Calculated properties

According to DFT-PBEsol, La10ZnAgPb6 (P-31m) (remark: doubtful: the cell and its end members may not have kept one structure) has an enthalpy of mixing ΔH_mix from the P63/mcm end members La5ZnPb3 and La5AgPb3 of 0.972 meV atom⁻¹.